First-principles data

Calculations on the recoil ejection of Ru from the surface of ruthenium (0001) (clean starting surface, added oxygen coverage 1.3 nm⁻²) (surface-normal outward recoil, Er = 9.393 eV, Ru with 9 Ru-Ru / 1 Ru-O bonds to the surface, 1.09 Å below the topmost atom, lateral cell 0.76 nm², 0 K, one trajectory) with r2SCAN molecular dynamics yield a normal translational energy En of Ru at time 131.2 fs of 1.18 eV, a normal translational energy En of Ru at time 167.2 fs of 0.82 eV and a normal translational energy En of Ru at time 209.2 fs of 0.66 eV.